Calculated properties

formula	system	functional	remark	ΔE_pass relative to N2 molecules, E_F at mid-gap of a-InGa3Zn2O8 (negative = exothermic) [eV]	passivation energy relative to NH3 less 3/2 H2, E_F at midgap of amorphous InGa3Zn2O8 (negative if exothermic) [eV]
an O vacancy with added N near the interface of amorphous HfO2 on amorphous InGa3Zn2O8	1.0 Å into the amorphous HfO2 from interface 1	HISS	one site in one model; includes a wider rearrangement of the stack; a lower structure may be missing; the defect moves or rebonds away from this site; not checked against measurements	-0.11	1.12